Simulation summary

With r²SCAN on HSE06 geometries, we obtain for a Mn–Zn defect pair (MnGa–ZnGa) in wurtzite GaN (charge 0, spin 3/2, about Cs symmetry, nucleus: Ga with 4 N at 1.94 to 1.98 Å, 3.18 Å from the atom with the most spin, mean of 2 alike) a nuclear quadrupole coupling constant (NQCC) of gallium-69 of 7.95 MHz and a net spin within the atom's Voronoi cell of 0.006 electrons.